Computed values

Compound, Symmetry, Case, Theory, Theoretical band gap [eV], expt.
iron disilicide (FeSi2), Cmce, -, WC, 0.7, "band gap = 0.85 eV (β, direct)"
SnZnO2, P2_1/m, at p = 15 GPa, r2SCAN+D3(BJ), 0.2, -
PbBi2Te2Se2, P2/m, under uniaxial strain of +3% in the [100] direction, HSE06, 0.8, -
InGeSb, Cm, -, r²SCAN, 0.0, -
Ga2Al2NAs3, P-4m2, biaxially strained by +0.75% in the (001) plane, N12-SX, 1.4, -
Ag2InO4, I4_1/a, -, rMS-RPBEl, 0.0, -
Au6ZnGa, Cmmm, -, BLYP, 0.0, -
ordered In0.125Ga0.875Se0.875S0.125, P3m1, biaxially strained by +3% in the (0001) plane, HSE06@PBE, 0.9, -